Li₇OsO₆ in P1 was studied in r²SCAN, where its largest spin moment within a sphere equals 1.39 μB.
KBi(IO3)3(OH) in P-1 was studied in r2SCAN shifted to the HSE06 gap + SOC, where its onset of direct absorption at 1 per μm equals 4.11 eV, its computed onset above band gap equals 0.04 eV, its onset of direct absorption at 10 per μm equals 4.19 eV, its direct absorption at 589 nm equals 0.00 per μm and its efficiency of an ideal solar cell 0.5 μm thick by direct absorption equals 0.0 %.
Within r2SCAN+rVV10 shifted to the HSE06 gap, CsAcMnSe₃ in Cmcm is found to have a refractive index at long wavelengths of 2.16, an electronic permittivity of 4.66, a refractive index at 589 nm of 2.27, a birefringence at long wavelengths of 0.136, a birefringence at 589 nm of 0.176 and a Abbe number of 14.
Pt₅TlP in P4/mmm was studied in r²SCAN, where its resistivity times mean free path along worst axis equals 30.8 ×10⁻¹⁶ Ω m².
Mn6Ga5 in P63/mmc was studied in r²SCAN, where its computed band gap equals 0.00 eV.
Within r2SCAN+rVV10 shifted to the HSE06 gap, C₂H₉B₃Cl₂N₄ in P-1 is found to have an onset of direct absorption at 1 per μm of 5.53 eV, a computed onset above band gap of 0.11 eV, an onset of direct absorption at 10 per μm of 6.29 eV, a direct absorption at 589 nm of 0.00 per μm and an efficiency of an ideal solar cell 0.5 μm thick by direct absorption of 0.0 %.
The 119Sn Mössbauer spectrum of RhSn3 in Cmce was studied in r²SCAN, where its mean isomer shift against CaSnO3 or SnO2 equals 2.19 mm/s.
Within r²SCAN, Fe7C3 in P63mc is found to have a site moments (C) of -0.14 μB.
Within r2SCAN+U, MgZn₂Mn₃O₈ in P1 is found to have a bulk modulus of 148 GPa.
Cd₂RhO₄ in Pbam was studied in r²SCAN, where its site moments (Rh) equals 0.49 μB.
Within r²SCAN, La₂Ga₃Ge₂ in C2/m is found to have a nearest neighbours (Ga–Ga) of 2.46 Å, a nearest neighbours (Ga–Ge) of 2.53 Å and a nearest neighbours (La–Ge) of 3.16 Å.
Within r2SCAN+rVV10, C₄H₉Br₂NO₂Pb₂ in P-1 is found to have an elastic constant (C45) of 0.9 GPa, an elastic constant (C46) of 0.3 GPa and an elastic constant (C56) of -0.9 GPa.
Within r2SCAN+rVV10, K₂Bi₂SeS₃ in P1 is found to have a field gradient Vzz (Se) of 24.7 ×10²¹ V/m² and a field gradient's asymmetry (Se) of 0.93.
Within r2SCAN+rVV10, Rb₂CeCl₈ in C2/m is found to have an electron density of states mass of 35 m_e, an effective density of conduction states at 300 K of 5.3e+21 per cm³, a distance to the next conduction band of 0.16 eV, a hole mass of 4.7 m_e, a hole density of states mass of 4.6 m_e and an effective density of valence states at 300 K of 2.5e+20 per cm³.
Pd(NH₃)₄Cl₂·4NH₃ in P2₁/c was studied in r2SCAN+rVV10, where its energy above hull equals 0.0 meV/atom, its cohesive energy equals 3.37 eV/atom and its density equals 1.62 g/cm³.
Ta₃Si₂ in P4/mbm was studied in r²SCAN, where its volume equals 15.6 Å³/atom.